Calculated properties

compound & symmetry & functional & effective mass of electrons [m₀] \\
\hline
AgMn(SeO4)2 & C2/m & r2SCAN meta-GGA & 3.40 \\
ZrPbCa2O6 & R3 & r2SCAN meta-GGA & 0.76 \\
Sn2Mg2As3P & C2 & r²SCAN+rVV10 & 0.12 \\
In2SiSeS2 & P-1 & r²SCAN+rVV10 & 0.47 \\